Simulation summary

Formula; Space group; System; Theory; Calculated VBM–CBM gap [eV]; experimental value
LaAu2Cu2; #139; -; DFT (PBEsol); 0.00; -
NbGe2; I4/mmm; -; mBEEF; 0.00; NbGe2 (phase not stated): band gap = 0 eV (metallic, no gap)
Pt2PdSi; #69; -; DFT-LDA; 0.00; -
Ti6Si2C; #189; -; HSE12s; 0.00; -
CuHg2InSe4; #82; ε_biax = +1% in the (001) plane; HSE06 hybrid DFT; 0.24; -
ScInGa2N4; #82; in the unit cell of YInGa2N4; evGW0@r2SCAN; 2.61; -
Cs2KCo3Se6; #12; ε_biax = -2.4% in the (100) plane; AM05; 0.45; -
BePb3STe3; R3m; -; r2SCAN0; 1.86; -
ordered Ga0.875Al0.125; #225; -; DFT (PBEsol); 0.00; -
Fe4Ir; #87; -; GAM; 0.00; -
tetragonal scheelite BiVO4; -; (110) in-plane biaxial strain of +3%, no out-of-plane cell relaxation; HISS; 3.98; -
Sc6CuAuIn4; #139; ε_biax = -1.5% in the (001) plane; DFT (PBEsol); 0.00; -
LuWN3; #161; -; SCAN; 1.86; -
Pt2AgS3; P-3m1; -; TPSSh; 0.83; -
WC-type WN; -; +5.4% [1-100]/[11-20] shear strain; HSE06 hybrid DFT; 0.00; -
CdZnHg2STe3; #38; -; B3PW91; 1.02; -